Within DFT (PBEsol), a sheet of Bi4Sb2Te7S2 is found to have an E<sub>form</sub> of -0.18 eV per atom.
Within optB88-vdW, the (100) surface of Ni2GeSi in Pmn21 (8.5 Å film) is found to have a N(E) within ~0.2 eV of E<sub>F</sub> of 0.478 states/eV per atom.
Measurements on MoC (hexagonal) find a density of 8.78 g/cm³. Within DFT (PBEsol), MoC in P63/mmc is found to have a lattice constant a of 2.886 angstrom, a cell parameter along the c axis of 5.676 angstrom, a crystal density of 8.758 g/cm^3, an average nearest-neighbor distance of 2.189 angstrom and a closest atom–atom distance of 2.189 angstrom.
A 2D sheet of Sb<sub>2</sub>SeTe<sub>2</sub> in R3m (1 ML) was studied in PBE+D3(BJ) (remark: doubtful), where its ionization potential (IP) equals 5.40 eV.